Within DFT (r2SCAN), Ga3ZnU2 (P63/mmc) is found to have a density of 10.90 g/cm3, a formation energy ΔE_cp relative to the most competing phases of 23 meV per atom, an E_coh of 3.79 eV per atom and a DOS at E_F of 0.51 per eV per atom.
BiYO (P4/nmm) was studied in r²SCAN+rVV10, where its density equals 7.99 g/cm3, its formation energy ΔE_cp relative to the most competing phases equals 41 meV per atom, its E_coh equals 5.70 eV per atom and its DOS at E_F equals 0.19 per eV per atom.
Within DFT (PBEsol), ScMg3W6Si8 (P1) is found to have a density of 8.75 g/cm3, a formation energy ΔE_cp relative to the most competing phases of 96 meV per atom and a DOS at E_F of 0.35 per eV per atom.
Within DFT (r2SCAN), CaCSbF (Pm) is found to have a density of 4.20 g/cm3, a formation energy ΔE_cp relative to the most competing phases of 75 meV per atom and a DOS at E_F of 0.12 per eV per atom.
(H3O)Fe(AsF6)2F (Pnma) was studied in r²SCAN+U+rVV10, where its density equals 3.45 g/cm3 and its formation energy ΔE_cp relative to the most competing phases equals 28 meV per atom.
Ti6V6N11 (C2/m) was studied in DFT (r2SCAN), where its density equals 5.71 g/cm3, its formation energy ΔE_cp relative to the most competing phases equals 53 meV per atom, its E_coh equals 6.31 eV per atom and its DOS at E_F equals 0.41 per eV per atom.
AlHg3CuO5 (Pc) was studied in r²SCAN+rVV10, where its density equals 9.60 g/cm3, its formation energy ΔE_cp relative to the most competing phases equals 25 meV per atom and its E_coh equals 3.64 eV per atom.
GeW2O7 (P-1) was studied in r²SCAN+U+rVV10, where its density equals 8.51 g/cm3.
V2CrB6 (P6/mmm) was studied in DFT (r2SCAN), where its density equals 5.16 g/cm3, its formation energy ΔE_cp relative to the most competing phases equals -4 meV per atom, its E_coh equals 6.17 eV per atom and its DOS at E_F equals 0.30 per eV per atom.
Within DFT (r2SCAN), CaLa3Mg5 (P-6m2) is found to have a density of 3.54 g/cm3, a formation energy ΔE_cp relative to the most competing phases of 38 meV per atom, an E_coh of 2.59 eV per atom and a DOS at E_F of 0.88 per eV per atom.
Within r²SCAN+rVV10, V2Rh3O10 (P42/mnm) is found to have a density of 6.28 g/cm3, a formation energy ΔE_cp relative to the most competing phases of 14 meV per atom, an E_coh of 5.43 eV per atom and a DOS at E_F of 0.04 per eV per atom.
HfMnCu2S4 (Pc) was studied in r²SCAN+rVV10, where its density equals 5.48 g/cm3, its formation energy ΔE_cp relative to the most competing phases equals 38 meV per atom and its E_coh equals 4.84 eV per atom.